Computed values

* Si(111), with one F on each top Si atom, etch step (*Si)SiF3 + HCl(g) → *SiH + SiClF3(g) (HCl breaking the last Si-Si back bond; once the site has reacted with 2 F2), 1.15 nm² cell: RPBE//r2SCAN+rVV10 (remark: not checked against measurements; a better way to the gas may need less; an adsorbed atom starts beneath the surface; may include the relief of strain in an etched pit; other bonds change too; the product probably lies well above its usual form) energy required to desorb the volatile reaction product -0.37 eV
* ordered Hf0.5Zr0.5O2 (Pc), N on the O site, polar orthorhombic phase, Hf and Zr in alternate (001) planes, charge +2, spin 1/2, on the O site with 2 Hf and 1 Zr at a mean 2.11 Å, about C1 symmetry, nucleus: Zr with 6 O at 2.05 to 2.23 Å and 1 N at 2.22 Å, 2.22 Å from the atom with the most spin: PBEsol on HSE06 geometries quadrupole interaction constant eQV_zz/h for zirconium-91 25.3 MHz, net unpaired spin inside the atomic Voronoi polyhedron -0.007 electrons
* gaseous WCl5(NMe3): PBE0-D3(BJ) shortest W–Cl bond distance between the central atom and a ligand 2.262 Å, longest tungsten-chlorine distance from centre to ligand 2.321 Å, W-N bond length (central atom to ligand) 2.415 Å, IAO partial charge of the central W atom 1.28 e, Bader charge of the central W atom 2.37 e
* gallium zinc oxide (amorphous, 1 Ga per 2 Zn), O atom (neighbours Ga at 1.87 Å (which has 4 O), Zn at 1.95 Å (4 O), Zn at 2.01 Å (4 O), Zn at 2.05 Å (4 O)), melt-quench model no. 1, without defects: r2SCAN ΔSCF (remark: not checked against measurements; a learned potential made the glass) O 1s XPS binding energy shift vs. the mean over O atoms in the defect-free film 0.46 eV